First-principles data

Formula & Space group & Case & Method & Remark & Result \\
\hline
SiICH$_2$CHCH$_2$(ads) → CH$_2$CHCH$_2$(ads) + SiI(ads) on NiSi(010) (Ni–Si termination, axis order b < a < c) & - & - & optB88-vdW//rev-vdW-DF2 & the same calculation in rev-vdW-DF2 missed its lab check; the saddle has no imaginary mode on a rigid slab; the barrier may be too low, as DFT didn't follow the whole path & E$_{TS}$ − E$_{IS}$, with the adsorbed reactant as initial state 1.03 eV \\
isolated silver atom adsorbed on pristine monoclinic HfO$_2$(-111) & - & - & transition-state theory on PBEsol with r2SCAN+rVV10's prefactor & the same calculation in r2SCAN+rVV10 missed its lab check on barriers & rate constant k$_{hop}$(25 °C) per path, easiest direction 2.2e+07 s⁻¹; rate constant k$_{hop}$(100 °C) per path, easiest direction 2.2e+08 s⁻¹; rate constant k$_{hop}$(250 °C) per path, easiest direction 3.2e+09 s⁻¹; rate constant k$_{hop}$(400 °C) per path, easiest direction 1.4e+10 s⁻¹ \\
(0001) surface of AlN with three fluorine atoms for every four outermost aluminum atoms & - & surface Al atom (bonded to 3 N, and to Cl of the adsorbate; 1.8 Å below the adsorbate-free surface's top heavy atom) beside intact adsorbed SiMe3Cl, surface concentration Γ = 1.00 nm⁻² & PBEsol ΔSCF on r2SCAN+rVV10 geometries & its lab check passed, but had no case like this; the slab has an unscreened polarization field; the slab's own field lowers the top's lines by roughly 0.55 eV against the substrate's; its calibration, in a metal, may not carry over; at best metastable, as a reacted form is lower; a bond of the surface opens & Al 2p3/2 BE (vs. E$_{vac}$ of the adsorbate-free surface, one-point calibration to experiment) 80.31 eV \\
Si(100)-(2×1) with the dangling bond of each dimer atom saturated by H & - & band of the antisymmetric deformation of CH3 bonded to C (2 modes per cell) at the reacting site after the step Si-H* + Hf(NEtMe)4 → Si-NEtMe* + HfH(NEtMe)3, 1.2 nm² supercell & rev-vdW-DF2 & not checked against measurements; the product may have lower forms & integrated IR absorption intensity per cell, polarised along the surface normal 4.4 km/mol \\
ordered Hf$_{0.5}$Zr$_{0.5}$O$_2$ & Pc & substitutional magnesium on the hafnium site next to substitutional nitrogen on the oxygen site, polar orthorhombic phase, Hf and Zr in alternate (001) planes, charge +2, spin 1/2, on the O site with 2 Hf and 1 Zr at a mean 2.11 Å, about C1 symmetry, nucleus: O with 2 Hf at 2.10 to 2.36 Å and 2 Zr at 2.22 Å, 3.64 Å from the atom with the most spin & hybrid DFT (HSE06) & - & smallest-magnitude principal value of the ¹⁷O hyperfine tensor -1.31 MHz; intermediate-magnitude principal value of the ¹⁷O hyperfine tensor -1.36 MHz; ¹⁷O principal hyperfine coupling constant (largest in magnitude) -5.13 MHz; A$_{iso}$^core(¹⁷O) 0.87 MHz \\
bare Al(111) & - & C atom (in C4O4W; bonded to O and W; one of 4 alike) of the adsorbed product of the step W(CO)5* → W(CO)4* + CO* (earlier: W(CO)6 dissociates at its bond to CO), coverage 0.91 per nm² & PBEsol ΔSCF on r2SCAN+rVV10 geometries & its lab check passed, but had no case like this; the product may have lower forms & E$_B$(C 1s) (E$_F$ = 0, calibrated to one experimental line) 285.96 eV \\
zinc-blende GaP & F-43m & Te on P's site next to a vacancy of P, charge +1, spin 1/2, about C1 symmetry, nucleus: P with 4 Ga at 2.35 to 2.36 Å, 5.91 Å from the atom with the most spin & DD-PBE0 on HSE06 geometries & this charge is never the stable one & N↑ − N↓ in the atom's Voronoi cell 0.032 electrons \\
a (001) superlattice of anatase TiO2 and SnO2 & - & 2 and 1 cation planes in turn, stress-free, space group I41/amd, the ideal anatase cell's axes a ≤ b & r2SCAN+rVV10 & this method missed its lab check & soft-mode wavenumber along a 121 cm^-1; soft TO mode frequency for E ∥ b 121 cm^-1; soft-mode frequency along the c axis 399 cm^-1; ratio of the soft-mode dielectric strength to the ionic permittivity along a 0.49; soft-mode dielectric strength normalised to the sum over all polar phonons (E ∥ b) 0.49; Δε$_{soft}$/ε$_{ion}$ along c 0.88 \\
diamond (C) & - & substitutional boron next to substitutional oxygen, lowest-energy configuration for each charge state & DFT (r2SCAN) & - & lowest principal value of the elastic dipole tensor for q = +1, E$_F$ = E$_{VBM}$ (positive = expansive) 6.0 eV; middle principal elastic dipole moment at charge +1, Fermi level at VBM (sign convention: positive expands the crystal) 9.6 eV; largest principal value of the elastic dipole tensor in charge state +1 with the Fermi level at the VBM (positive for lattice expansion) 9.6 eV \\
3C-SiC & F-43m & substitutional zinc on the silicon site, 3C polytype, charge 0, spin 1, about C3v symmetry, nucleus: Si with 4 C at 1.87 to 1.90 Å, 1.87 Å from the atom with the most spin, mean of 6 alike & DD-PBE0 on HSE06 geometries & the isotropic part lacks core polarization & isotropic hyperfine interaction with the ²⁹Si nucleus 8.53 MHz; ²⁹Si anisotropic hyperfine parameter b (with A∥ = a + 2b) -0.77 MHz \\
stack of α-In2Se3 (fourfold side up), α-In2Se3 (fourfold side down) and α-In2Se3 (fourfold side down) (bottom to top) in AcBbA CaAbC BcCaB stacking & - & atomic planes listed from the bottom, A/B/C for anions and a/b/c for cations & optB86b-vdW & not checked against measurements; rough, as the gap is nearly or fully closed; sensitive to the choice of valence shells & areal binding energy per interlayer interface 19.26 meV Å⁻² \\
OH on S's site in free-standing monolayer WSSe (Janus 2H) & - & - & r2SCAN+rVV10 & not checked against measurements & formation energy when neutral (from O2 gas, H2 gas and α-S) 0.08 eV \\
bare GaN(10-10) & - & etch step *NH2 + *NH → *N + NH3(g) (NH3 forming from NH2 and a neighbouring NH; once the site has reacted with 3 HBr), 0.99 nm² cell & rev-vdW-DF2//r2SCAN+rVV10 & not checked against measurements; a better way to the gas may need less; includes a rearrangement after desorption & desorption energy E$_{des}$ of the volatile product 1.14 eV \\
Mo_i in amorphous TeO$_2$ & - & defect charge 0, ensemble average over cells & HSE06 on r2SCAN geometries & not checked against measurements; a learned potential made the glass; a saddle is unconfirmed; a lower path may be missing & migration barrier over 10 Å from the lowest-energy site 4.88 eV \\
InSb (F-43m) at a substitutional Si doping level of 9.0×10²⁰ cm⁻³ (Sb-site dopant fraction x = 6.25%) & - & regular array of uncharged dopant atoms, r2SCAN+rVV10-optimized cell of the undoped host, spin-orbit effects omitted & DFT (r2SCAN) & the same calculation in HSE06 missed its lab check & calculated hole-induced band gap change in the pristine host (jellium model, equal carrier density) 0.008 eV; increase in the optical gap ΔE$_g$,opt (undoped host, equal hole density in jellium) 0.621 eV; hole effective mass from the plasma frequency (undoped host in jellium, same p) 0.404 m₀; unscreened intraband plasma energy ħω_p of the undoped host cell charged with an equal number of holes in jellium 1.75 eV \\
amorphous InGaZnO$_4$ capped with amorphous Al$_2$O$_3$ & - & O atom (bonded to 3 Al at 1.75 to 1.89 Å; 2.7 Å from the defect's centre; 2.6 Å into the amorphous Al2O3 from the interface) at an O vacancy with 2 N in place of 2 O beside it (charge +2; 0.6 Å into the amorphous Al2O3 from the interface) in a stack & r2SCAN ΔSCF on HSE06 geometries & atoms' shifts narrowly missed their lab check; one small model of the interface; includes a wider rearrangement of the stack; an unsure alignment; atoms move off their sites & O 1s CLS vs. the same atom with the defect absent 0.33 eV \\
amorphous In-Ga-Zn oxide (In:Ga:Zn = 2:3:1) & - & Ga atom (bonded to 5 O; 3.93 Å from the defect) at an O vacancy (charge 0; the missing O was bonded to 1 In, 2 Ga and 1 Zn; nearest metals In at 1.6 Å, Ga at 1.7 Å, Ga at 2.3 Å, Zn at 2.8 Å and Ga at 3.4 Å) & HSE06 on r2SCAN geometries & such values missed their lab check; a learned potential made the glass & ⁷¹Ga quadrupole coupling constant (C_Q) -13.7 MHz \\
amorphous indium-gallium oxide (2:1 In:Ga) & - & O atom (bonded to 3 In and 1 Ga; 3.72 Å from the defect) at interstitial H (charge +1; as a hydroxyl; nearest metals In at 2.5 Å, In at 2.5 Å, In at 2.8 Å, In at 3.0 Å and In at 3.1 Å) & HSE06 on r2SCAN geometries & such values missed their lab check; a learned potential made the glass & C_Q(¹⁷O) -2.28 MHz \\
h-BN & P63/mmc & Be on B's site next to N on B's site, at the measured lattice, charge -1 & DFT (r2SCAN) & such values missed their lab check & N 1s E$_B$(defective) − E$_B$(pristine) in the initial-state picture for an atom 0.8 Å from the defect centre -1.03 eV; N 1s E$_B$(defective) − E$_B$(pristine) in the initial-state picture for an atom 1.3 Å from the defect centre 2.58 eV; N 1s E$_B$(defective) − E$_B$(pristine) in the initial-state picture for an atom 1.9 Å from the defect centre 0.27 eV; N 1s E$_B$(defective) − E$_B$(pristine) in the initial-state picture for an atom 2.0 Å from the defect centre -2.46 eV; N 1s E$_B$(defective) − E$_B$(pristine) in the initial-state picture for an atom 2.6 Å from the defect centre 0.40 eV; N 1s E$_B$(defective) − E$_B$(pristine) in the initial-state picture for an atom 2.7 Å from the defect centre -2.41 eV \\
alpha-quartz SiO$_2$ & - & substitutional zirconium on the silicon site next to lithium at an interstitial site, total spin moment of 0 μB in the +1 charge state and 1 μB in the 0 charge state & DD-r2SCAN & such values missed their lab check & emission FWHM at 0 K for electron capture in charge state +1 0.62 eV; PL band width W(0 K) for hole capture by the 0 state 0.62 eV \\
oxygen-deficient ferroelectric o-phase HfO$_2$ (Pca2_1), uncompensated, O-site vacancy fraction 3.12% & - & (111) orientation, +2% equibiaxial strain, Hf$_{32}$O$_{62}$ simulation cell, homogeneous P reversal via polar/spacer layer role exchange & r2SCAN+rVV10 & not checked against measurements & energy of the polarization-reversed state with respect to the starting state, for a fixed dopant arrangement 16.8 meV per formula unit; switched charge density along c divided by two (P$_s$) 49.1 μC/cm2; OOP spontaneous polarization 28.1 μC/cm2 \\
gas-phase reaction MoCp2 + Si(NH2)(OSiH3)3 → MoH(NHSi(OSiH3)3)Cp2 & - & second reactant: a molecular model of an amino group on oxide; surface modeled: silicon oxynitride & PBE0-D3(BJ)//ωB97X-D3(BJ) & not checked against measurements & enthalpy change from reactants to products at 298 K -89.5 kJ/mol \\
the reaction 1/2 [ScBr3]2(g) + 7/2 Si2Cl6(g) → ScSi(s) + 3 SiBrCl3(g) + 3 SiCl4(g) & - & - & r2SCAN+rVV10//rev-vdW-DF2 & this method missed its lab check, putting depositions too far uphill & reaction energy (electronic) 1.14 eV; Gibbs free energy change at 200 °C for gaseous reactants and products each at 1 bar -0.02 eV; Gibbs free energy change at 300 °C for gaseous reactants and products each at 1 bar -0.23 eV; Gibbs free energy change at 400 °C for gaseous reactants and products each at 1 bar -0.44 eV \\
amorphous gallium-zinc oxide (1:1 Ga:Zn) & - & O atom (of a hydroxyl; neighbours Zn at 2.05 Å (which has 4 O), Ga at 2.08 Å (5 O), Zn at 2.15 Å (4 O); H at 0.978 Å; 0.98 Å from the defect) at interstitial H (charge +1; as a hydroxyl; nearest metals Zn at 2.4 Å, Ga at 2.4 Å, Zn at 2.4 Å, Ga at 2.6 Å and Zn at 3.0 Å) & r2SCAN with half a core hole & such values missed their lab check; a learned potential made the glass & O K-edge XANES onset shift (same atom, with defect minus without) 1.88 eV; E$_{centroid}$(with defect) − E$_{centroid}$(without defect) for the same atom's O K-edge absorption 0.91 eV \\
Ru & P6$_3$/mmc & (0001) cleavage through a layer of substitutional V on Ru sites, 1 V per 4 primitive in-plane unit cells (planar density 3.95 × 10¹⁴ cm⁻²), electrically neutral cell, fracture plane between layers initially 2.13 Å apart & DFT (r2SCAN) & not checked against measurements; r2SCAN probably overstates the clean faces' magnetism & change in the work of rigid separation from the pure host value, per vanadium atom 0.09 eV; theoretical cohesive strength for rigid-block separation 39.7 GPa; relative change in cohesive strength (peak traction) vs. the pure crystal 0.3 % \\
BiSbTe3 & P2/m & Ag on Sb's site, an ordered alloy & DD-RSH-CAM & a further charge may be stable; this method missed its lab check & maximum stable charge state, q$_{max}$ 0.00 e; q$_{min}$ (lowest stable charge state) -2 e \\
amorphous gallium-zinc oxide (1:2 Ga:Zn) & - & O atom (bonded to 2 Ga and 1 Zn; 3.99 Å from the defect) at an O vacancy holding two H (charge +2; as one H on metal and a hydroxyl; the missing O was bonded to 2 Ga and 1 Zn; nearest metals Ga at 1.9 Å, Ga at 1.9 Å, Ga at 2.9 Å, Zn at 3.0 Å and Zn at 3.3 Å) & LAK on r2SCAN geometries & such values missed their lab check; a learned potential made the glass; the sign means little, as η is near 1 & C_Q(¹⁷O) -4.39 MHz \\
Al(CH$_3$)$_2$* + NiCl$_2$* → Al(CH$_3$)$_2$Cl* + NiCl* step on the (10-11) surface of Ni$_2$Al$_3$ with Al termination & - & - & optB88-vdW//rev-vdW-DF2 & this method puts whole depositions too far uphill & reaction energy for separately adsorbed reactants and products -0.24 eV \\
amorphous In-Ga oxide (In:Ga = 1:5) & - & Ga atom (bonded to 5 O; 2.47 Å from the defect) at interstitial H (charge -1; as a hydroxyl; nearest metals Ga at 2.4 Å, Ga at 2.5 Å, Ga at 2.5 Å, Ga at 2.7 Å and Ga at 2.8 Å) & LAK on r2SCAN geometries & such values missed their lab check; a learned potential made the glass; metals trap two of the electrons, and in HSE06 such forms are almost never as stable as charge +1 & ⁷¹Ga quadrupole coupling constant (C_Q) 10.3 MHz \\
Si dangling bond backed by two Si and one Ge near the SiO$_2$/Si$_{0.5}$Ge$_{0.5}$(001) interface, with the Si$_{0.5}$Ge$_{0.5}$ strained to Si & - & 0.8 Å into the Si0.5Ge0.5 from interface 2, total charge 0, reaction: Si-H + H2O → Si-OH + H2 & r2SCAN + harmonic transition-state theory & one path at one site in one model; only H's modes are counted; no tunnelling; not checked against measurements & forward H/D kinetic isotope effect at 125 °C 4.3; forward H/D kinetic isotope effect at 400 °C 2.7; ratio of reverse rate constants for H and D, k$_r$(H)/k$_r$(D), at 125 °C 2.3; ratio of reverse rate constants for H and D, k$_r$(H)/k$_r$(D), at 400 °C 2.1 \\
amorphous gallium-zinc oxide (1:5 Ga:Zn) & - & O atom (bonded to 4 Zn; 3.58 Å from the defect) at an O vacancy holding one H (charge +1; as H on metal; the missing O was bonded to 2 Ga and 1 Zn; nearest metals Ga at 1.9 Å, Ga at 2.0 Å, Zn at 2.6 Å, Zn at 3.0 Å and Zn at 3.4 Å) & HSE06 on r2SCAN geometries & such values missed their lab check; a learned potential made the glass & C_Q(¹⁷O) -1.59 MHz \\
elementary step RhCl(CO)$_2$* → Rh(CO)$_2$* + Cl* on CO-covered Rh(211) with 7.5 preadsorbed CO per nm² & - & 1.07 nm² surface supercell & harmonic transition-state theory on RPBE//rev-vdW-DF2 & any barrier to entering the layer is left out; may be too fast, as any rise to the separated fragments isn't counted & log₁₀ of the reaction probability per gas-surface collision at 300 °C, without blocking by the layer -6.0 \\